Simulation summary

P2S3 (space group P21/c), temperature: 300, mass of: P, mass: 74.9
functional: Boltzmann equation in r2SCAN+rVV10, with P's mass set to 74.9
orientation-averaged phonon thermal conductivity at 300 K from the Boltzmann transport equation using r²SCAN and a modified mass for one element: 4.17 W m-1 K-1
largest principal value of the r2SCAN BTE lattice thermal conductivity tensor at 300 K with the mass of one element artificially altered: 8.23 W m-1 K-1
lattice thermal conductivity along the least conductive direction at 300 K (BTE, r2SCAN, one element's atomic mass modified): 0.86 W m-1 K-1
lattice thermal conductivity anisotropy κ_max/κ_min at 300 K with one element's mass changed (BTE, r2SCAN): 9.57
r2SCAN BTE isotope-pure κ_ph at T = 300 K, averaged over directions, with one element assigned a different mass: 4.19 W m-1 K-1
average phonon linewidth-to-frequency ratio at 300 K from the r2SCAN Boltzmann transport equation with the mass of one element modified: 1.08 %

Zn3MoN4 (space group Pmn21), temperature: 300, mass of: Mo, mass: 183.8
functional: Boltzmann equation in r2SCAN, with Mo's mass set to 183.8
orientation-averaged phonon thermal conductivity at 300 K from the Boltzmann transport equation using r²SCAN and a modified mass for one element: 35.42 W m-1 K-1
largest principal value of the r2SCAN BTE lattice thermal conductivity tensor at 300 K with the mass of one element artificially altered: 39.09 W m-1 K-1
lattice thermal conductivity along the least conductive direction at 300 K (BTE, r2SCAN, one element's atomic mass modified): 32.01 W m-1 K-1
lattice thermal conductivity anisotropy κ_max/κ_min at 300 K with one element's mass changed (BTE, r2SCAN): 1.22
r2SCAN BTE isotope-pure κ_ph at T = 300 K, averaged over directions, with one element assigned a different mass: 42.04 W m-1 K-1
average phonon linewidth-to-frequency ratio at 300 K from the r2SCAN Boltzmann transport equation with the mass of one element modified: 0.56 %

K2MnSe2 (space group Ibam), temperature: 300, mass of: K, mass: 87.6
functional: Boltzmann equation in r2SCAN+rVV10, with K's mass set to 87.6
remark: without scattering by spins
orientation-averaged phonon thermal conductivity at 300 K from the Boltzmann transport equation using r²SCAN and a modified mass for one element: 1.17 W m-1 K-1
largest principal value of the r2SCAN BTE lattice thermal conductivity tensor at 300 K with the mass of one element artificially altered: 1.74 W m-1 K-1
lattice thermal conductivity along the least conductive direction at 300 K (BTE, r2SCAN, one element's atomic mass modified): 0.75 W m-1 K-1
lattice thermal conductivity anisotropy κ_max/κ_min at 300 K with one element's mass changed (BTE, r2SCAN): 2.32
r2SCAN BTE isotope-pure κ_ph at T = 300 K, averaged over directions, with one element assigned a different mass: 1.17 W m-1 K-1
lattice thermal conductivity along the a axis at 300 K from the Boltzmann transport equation in r2SCAN with the atomic mass of one element changed: 1.02 W m-1 K-1

SrMn2P2 (space group I4/mmm), temperature: 300, mass of: Sr, mass: 137.3
functional: Boltzmann equation in r2SCAN, with Sr's mass set to 137.3
remark: without scattering by spins
orientation-averaged phonon thermal conductivity at 300 K from the Boltzmann transport equation using r²SCAN and a modified mass for one element: 4.51 W m-1 K-1
largest principal value of the r2SCAN BTE lattice thermal conductivity tensor at 300 K with the mass of one element artificially altered: 5.48 W m-1 K-1
lattice thermal conductivity along the least conductive direction at 300 K (BTE, r2SCAN, one element's atomic mass modified): 2.55 W m-1 K-1
lattice thermal conductivity anisotropy κ_max/κ_min at 300 K with one element's mass changed (BTE, r2SCAN): 2.15
r2SCAN BTE isotope-pure κ_ph at T = 300 K, averaged over directions, with one element assigned a different mass: 4.52 W m-1 K-1
lattice thermal conductivity along the a axis at 300 K from the Boltzmann transport equation in r2SCAN with the atomic mass of one element changed: 5.48 W m-1 K-1